Computed values

- La2Ru2GeSi [P4mm], at 8 GPa: MS-PBEl mean density of states in a window of roughly ±0.2 eV centred on EF 0.738 states/eV per atom
- rock-salt NbC [Fm-3m, cubic]: DFT-r2SCAN mean density of states in a window of roughly ±0.2 eV centred on EF 0.352 states/eV per atom, average Fermi velocity 8.438 10⁵ m/s
- FrNiH [Cmcm, orthorhombic]: BEEF-vdW mean density of states in a window of roughly ±0.2 eV centred on EF 0.525 states/eV per atom, modulus of rigidity (Hill average) 6.08 GPa, E_Hill 16.06 GPa, isotropic Poisson ratio (VRH) 0.321, longitudinal sound velocity vl (polycrystalline) 1.970 km/s, transverse acoustic velocity vT in polycrystalline form 1.012 km/s
- Zr3CuGa5 [P-62m, hexagonal]: DFT-r2SCAN mean density of states in a window of roughly ±0.2 eV centred on EF 0.628 states/eV per atom